r2SCAN on r2SCAN+rVV10 geometries gives free-standing TiO2 in the rutile structure (P42/mnm, (110) slab, thickness = 6 cation layers) ((2×1) slab cell, clean, 2 Gd-for-Ti substitution and 1 V_O per 38 Å² surface unit cell, dopants at the slab centre) (remark: not checked against measurements) a solution energy (taking up bixbyite Gd2O3 and giving off rutile TiO2) of 0.733 eV per Gd and an absolute change in vacuum-level offset upon doping of 0.74 eV.